DFT results

compound & functional & remark & thermochemical threshold at 0 K [eV] \\
\hline
gas-phase dissociative ionization e⁻ + Hf(CH2tBu)Cl3 → HfCl3 + CH2tBu⁺ (rearranged) + 2 e⁻ & r2SCAN-D4//ωB97X-D3(BJ) & not checked against measurements & 9.53 \\